Calculated properties

RuTi in Pm-3m, V_Ti–O complex, O surrounded by 1 Ru and 4 Ti, one Ru atom transferred from the Ru to the Ti sublattice; r²SCAN; shortest O-Ru distance 2.03 Å; shortest O-Ti distance 2.04 Å; distance of O from the nearest ideal Ru site (a vacated one) 1.28 Å